formula	space group	method	remark	calculated band gap [eV]	experiment
Na2BaCeCl8	P2/m	r2SCAN+rVV10	-	0.54	-
CdMnCl4	R-3m	r2SCAN+U+rVV10	-	3.69	-
Os2PbO2Cl6	Immm, #71	r2SCAN+rVV10	-	0.70	-
ordered Mg0.5Zn0.5Ga7	Cmmm, #65	r2SCAN	-	0.00	-
Ag2SbPS4	Cm, #8	r2SCAN	-	1.40	-
YCo2AlC	Cmcm	HSE06	-	0.00	-
LiSrPdF6	C2	HSE06	-	2.62	-
HgPuO8Te2	C2/m, #12	HSE06	-	2.89	-
InRh2Y4Ge4	C2/m, #12	r2SCAN	-	0.00	-
Cs2CdSnBr6	Fm-3m	HSE06	-	1.83	-
HgCu3Rb4F12	Im-3m, #229	r2SCAN	-	0.00	-
MoW2Se2S4	P3m1, #156	HSE06	-	1.45	-
C22H26F6N6O8PtS2	P-1, #2	r2SCAN+rVV10	-	3.26	-
RhCu2Ba2F12	P-1, #2	HSE06	-	0.77	-
Pt6Rh5V	Immm, #71	HSE06	-	0.00	-
Nb5RaO8	P4/m, #83	r2SCAN	-	0.00	-
ZnTlP3O9	Pbcm, #57	HSE06	-	5.70	-
AlBa2SbTe5	Cmc21, #36	HSE06	-	1.46	-
NpBaCl6	R-3, #148	HSE06	-	3.60	-
PuKGeO5	C2/c, #15	HSE06	-	2.22	-
6H-Ru2SmBa3O9	-	HSE06	4f levels left out	1.46	-
SrSiF6	R-3, #148	r2SCAN	-	8.49	-
Pb2SBr2	Cmcm, #63	HSE06	-	2.39	-
monoclinic tridymite (SiO2)	Cc	HSE06	-	7.52	SiO2 (amorphous, fused silica): band gap 9.0 eV (298 K)